First-principles data

Within the DFT code (rVV10), Cd-MOF-74 with Mg substituted at 3 of the six metal sites and F on the linker rings is found to have a PH3 binding energy of 83.7 kJ mol⁻¹, a CO2 binding energy of 52.4 kJ mol⁻¹ and a maximum free sphere diameter Df of 10 Å. Zn-MOF-74 with Ni substituted at 2 of the six metal sites and H on the linker rings was studied in r2SCAN-D4, where its PH3 binding energy equals 90.5 kJ mol⁻¹, its CO2 binding energy equals 49.2 kJ mol⁻¹, its Di equals 11.5 Å and its maximum free sphere diameter Df equals 11 Å.